Task: estimate the WC result for Pd2MnGa [Fm-3m].
Answer: N(E) within ~0.2 eV of E_F 0.486 states/eV per atom, average Fermi velocity 6.282 10⁵ m/s, spin polarization ratio near the Fermi energy -19.89 % and maximum local spin moment 3.663 Bohr magnetons

Q: What does r2SCAN+rVV10 give for ScGeNO₂ [Imma]?
A: The reciprocal of the direction-averaged inverse hole effective mass is 0.710 mₑ.